| compound | symmetry | method | remark | result |
|---|---|---|---|---|
| V3B4 | #71 | r2SCAN | - | maximum phonon energy 110 meV |
| β-copper(I) tetraiodomercurate(II) | - | r2SCAN | signs depend on the cell's orientation | nonlinear optical coefficient d14 -79.2 pm/V |